Computed values

InGaZnO$_4$ in a low-density amorphous state at 5.53 g/cm³, O atom (bonded to 4 In at 2.07 to 2.32 Å), quenched sample no. 3, free of defects
functional: LAK on r2SCAN geometries
remark: such values missed their lab check; a learned potential made the glass; the sign means little, as η is near 1
oxygen-17 quadrupolar coupling C_Q: 2.22 MHz

F-loss channel forming TiF$_2$Cl⁻ in DEA to gaseous TiF$_3$Cl
functional: ωB97M-V//ωB97X-D3(BJ)
remark: not checked against measurements; a ground state's spin is unsure
thermodynamic threshold energy at 0 K: 3.98 eV